Nb2Ru3Ge2 (space group R3m), at 600 K by r2SCAN meta-GGA -> 50% quantile of the κL-weighted phonon frequency distribution for a 100 nm grain size 111 1/cm, 90% quantile of the κL-weighted phonon frequency distribution for a 100 nm grain size 207 1/cm
F₆SiTl₂ (space group Fm-3m, cubic) by r2SCAN meta-GGA -> calculated VBM–CBM gap 5.37 eV
ordered Mg₀.₅Cd₀.₅Se (space group Pmc2₁, orthorhombic) by r2SCAN+rVV10 and r2SCAN -> maximum longitudinal piezoelectric stress coefficient 0.37 C m⁻², highest longitudinal piezoelectric charge constant d 8.7 pC/N, highest piezoelectric d constant for shear deformation 13.1 pC/N, absolute hydrostatic piezoelectric constant dh 0.3 pC/N, largest longitudinal open-circuit electric field per unit uniaxial stress 112 mV m/N, highest thickness coupling coefficient k_t² 2.2 %
AgBiCr2O8 (space group I-4) by r2SCAN + spin-orbit coupling (remark: The undoped crystal's own electrons and holes change the coefficient by 10 μV/K or more up to 10¹⁹ per cm³ at 900 K, and the second set's often at heavier doping and lower temperature too. Those values hang on the gap, and on giving electrons and holes the same relaxation time. r2SCAN usually makes a gap too narrow. HSE06 gives these bands a gap of 2.28 eV; The holes are so heavy that they may hop rather than move in bands, which the calculation assumes) -> undoped conductivity σ along lattice vector a divided by scattering time τ at 900 K 0.0060 ×10¹⁸ per Ω m s, intrinsic electrical conductivity in the c direction divided by the relaxation time at 900 K 0.0012 ×10¹⁸ per Ω m s